First-principles data

compound	case	functional	remark	result
alpha-cristobalite SiO2 (101) surface, single silanol coverage 4.9 /nm²	reaction O-AlMe(OiPr)* + O3 → O-AlMe(OCMe2-OOOH)* (oxidant's insertion; following O-H* + AlMe2(OiPr) → O-AlMe(OiPr)* + CH4; the grafted Al is bonded to one O and one OH of the surface), 1.63 nm² surface cell	rev-vdW-DF2//r2SCAN+rVV10	not checked against measurements; a lower path may exist; a spin crossing wasn't calculated; one determinant describes ozone poorly; the saddle covers only part of the step	activation barrier from the adsorbed state 0.51 eV; energy of the transition state above the separated reactants 0.15 eV
Si(111) covered with adsorbed hydrogen	reaction BCl3(g) + H* → BCl2* + HCl(g) (exchange with a surface group; the two bonds swap partners) at a surface Si atom, 1.15 nm² supercell	rev-vdW-DF2//r2SCAN+rVV10	not checked against measurements	E_a (from the adsorbed state) 1.46 eV; ΔE_TS (vs. separated reactants) 1.18 eV; reverse activation energy relative to the adsorbed products 0.80 eV; overall barrier height including desorption, max(E_j − E_i) over all states i and later states j 1.46 eV